First-principles data

An inhibitor layer of trimethylamine (bound by NMe3 → C3H8N* + ½ H2) on bare (110) face of molybdenum (A = 1.54 nm², θ = 0.7 molecules nm⁻²) was studied in r2SCAN+rVV10 (remark: its electronic state is in doubt), where its mean C–Mo bond distance between adsorbate and surface equals 2.43 Å, its mean N–Mo bond distance between adsorbate and surface equals 2.23 Å, its mean charge of a molecule's largest adsorbed fragment from Bader analysis equals -0.47 e and its difference in cell dipole moment, inhibited minus uninhibited surface (positive if its positive end points outward) equals 0.62 e Å.